Calculated properties

1. MnNiSnO4 [Imma, No. 74]: PBE+U largest atomic spin magnetic moment 4.570 μ_B
2. Mo7Co [Cmmm, No. 65]: GGA-PBEsol volume per atom 14.8 Å^3/atom
3. Na3ZnCl5 [I4/mcm, No. 140]: PET-OMat-S (machine-learned potential) E_form -1.66 eV/atom
4. Hg2SO4 [P2/c, No. 13], (001) in-plane biaxial strain of -1%: vdW-DF2 hole effective mass m_h* harmonically averaged over directions 0.467 m₀, strain-induced change in total energy 0.696 meV per atom, mean in-plane normal stress in the tension-positive convention -0.544 GPa